DFT results

According to r²SCAN, RhPtZnIn (space group Pmmm) has a formation energy of -0.54 eV per atom.
According to r²SCAN, BaSb(PO4)2 (space group P-3) has an average atomic basin volume of barium from Bader analysis of 24.6 Å^3, an average atomic basin volume of antimony from Bader analysis of 12.0 Å^3, an average atomic basin volume of phosphorus from Bader analysis of 2.9 Å^3 and an average atomic basin volume of oxygen from Bader analysis of 15.8 Å^3.